Simulation summary

F-43m 3C-SiC with 1.56% P occupancy of the Si site (7.6×10²⁰ cm⁻³), periodically repeated neutral dopants, lattice constants fixed at the undoped r2SCAN values
functional: r2SCAN meta-GGA
remark: the same calculation in HSE06 missed its lab check
SOC-induced change in the optical effective mass (undoped host, rigid-band approximation, same electron concentration): 0.0 %

B-substituted Si (Fd-3m, dopant site fraction 3.12%, dopant density 1.5×10²¹ cm⁻³), periodically repeated neutral dopants, lattice constants fixed at the undoped r2SCAN values
functional: r2SCAN meta-GGA
remark: the same calculation in HSE06 missed its lab check
SOC-induced change in optical effective mass (undoped host, rigid bands, same hole concentration): 1 %

2H-WS₂ (space group P63/mmc) with N replacing 1.56% of the S atoms (5.7×10²⁰ cm⁻³), bulk layered material, neutral dopants in a periodic supercell, r2SCAN+rVV10 lattice constants of the pristine host
functional: r2SCAN on r2SCAN+rVV10 geometries
remark: the same calculation in HSE06 missed its lab check
SOC-induced change in optical effective mass (undoped host, rigid bands, same hole concentration): 1 %

In-site-doped InAs (F-43m) with 6.6×10²⁰ Ge atoms per cm³ (3.7% of that sublattice), periodically repeated neutral impurities, r2SCAN+rVV10 lattice of the pure host
functional: r2SCAN meta-GGA
remark: the same calculation in HSE06 missed its lab check
SOC-induced change in the optical effective mass (undoped host, rigid-band approximation, same electron concentration): 0.0 %

Si (Fd-3m) with As on 0.463% of the Si sites (2.3×10²⁰ cm⁻³), periodic array of neutral dopants, at the undoped r2SCAN lattice
functional: r2SCAN meta-GGA
remark: the same calculation in HSE06 missed its lab check
SOC-induced change in the optical effective mass (undoped host, rigid-band approximation, same electron concentration): 0.0 %

2H-MoS₂ (space group P63/mmc) with V replacing 2% of the Mo atoms (3.7×10²⁰ cm⁻³), bulk layered material, neutral dopants in a periodic supercell, r2SCAN+rVV10 lattice constants of the pristine host
functional: r2SCAN on r2SCAN+rVV10 geometries
remark: the same calculation in HSE06 missed its lab check
SOC-induced change in optical effective mass (undoped host, rigid bands, same hole concentration): 0.0 %

tetragonal SnO₂ (P42/mnm) with 4.17% of the Sn atoms replaced by Ta (1.1×10²¹ cm⁻³), periodically repeated neutral dopants, lattice constants fixed at the undoped r2SCAN values
functional: r2SCAN meta-GGA
remark: the same calculation in HSE06 missed its lab check
SOC-induced change in the optical effective mass (undoped host, rigid-band approximation, same electron concentration): 0.0 %

B-substituted 3C-SiC (F-43m) at a doping level of 3.0×10²¹ atoms/cm³ (6.25% of Si lattice positions), periodically repeated neutral dopants, lattice constants fixed at the undoped r2SCAN values
functional: r2SCAN meta-GGA
remark: the same calculation in HSE06 missed its lab check
SOC-induced change in optical effective mass (undoped host, rigid bands, same hole concentration): 0.0 %

2H-WSe2 (P63/mmc) with V on 3.12% of the W sites (5.0×10²⁰ cm⁻³), bulk layered crystal, periodic array of neutral dopants, at the undoped r2SCAN+rVV10 lattice
functional: r2SCAN on r2SCAN+rVV10 geometries
remark: the same calculation in HSE06 missed its lab check
SOC-induced change in optical effective mass (undoped host, rigid bands, same hole concentration): -17 %

bulk InP (F-43m) in which S substitutes for 6.25% of the P (N_S = 1.2×10²¹ cm⁻³), periodically repeated neutral impurities, r2SCAN+rVV10 lattice of the pure host
functional: r2SCAN meta-GGA
remark: the same calculation in HSE06 missed its lab check
SOC-induced change in the optical effective mass (undoped host, rigid-band approximation, same electron concentration): 0.0 %

Ge-site-doped SiGe (F-43m) with 3.7×10²⁰ Tl atoms per cm³ (1.56% of that sublattice), neutral dopants arranged periodically in an ordered alloy, cell fixed to the undoped r2SCAN cell
functional: r2SCAN meta-GGA
remark: the same calculation in HSE06 missed its lab check
SOC-induced change in optical effective mass (undoped host, rigid bands, same hole concentration): 14 %

β-Ga2O3 (C2/m) with Cl on 2.78% of the O sites (1.6×10²¹ cm⁻³), periodic array of neutral dopants, site beside 3 Ga (1 of them tetrahedral), at the undoped r2SCAN lattice, site symmetry m
functional: r2SCAN meta-GGA
remark: the same calculation in HSE06 missed its lab check
SOC-induced change in the optical effective mass (undoped host, rigid-band approximation, same electron concentration): 0.0 %

tetragonal SnO₂ (P42/mnm) with 6.25% of the Sn atoms replaced by As (1.7×10²¹ cm⁻³), periodically repeated neutral dopants, lattice constants fixed at the undoped r2SCAN values
functional: r2SCAN meta-GGA
remark: the same calculation in HSE06 missed its lab check
SOC-induced change in the optical effective mass (undoped host, rigid-band approximation, same electron concentration): 0.0 %

In-doped Si₃Ge (P-4m2, 6.25% of Ge sites substituted, 7.5×10²⁰ cm⁻³), neutral dopants arranged periodically in an ordered alloy, cell fixed to the undoped r2SCAN cell
functional: r2SCAN meta-GGA
remark: the same calculation in HSE06 missed its lab check
SOC-induced change in optical effective mass (undoped host, rigid bands, same hole concentration): 5 %

Ge-substituted ZnO (P63mc, Zn-site dopant fraction 1.39%, dopant density 5.9×10²⁰ cm⁻³), periodically repeated neutral dopants, lattice constants fixed at the undoped r2SCAN values
functional: r2SCAN meta-GGA
remark: the same calculation in HSE06 missed its lab check
SOC-induced change in the optical effective mass (undoped host, rigid-band approximation, same electron concentration): 0.0 %

As-doped Si₃Ge (P-4m2, 0.694% of Si sites substituted, 2.5×10²⁰ cm⁻³), ordered alloy, periodic array of neutral dopants, site beside 2 Si and 2 Ge, at the undoped r2SCAN lattice, site symmetry mm2
functional: r2SCAN meta-GGA
remark: the same calculation in HSE06 missed its lab check; another form is close in energy, and other methods may prefer it
SOC-induced change in the optical effective mass (undoped host, rigid-band approximation, same electron concentration): 0.0 %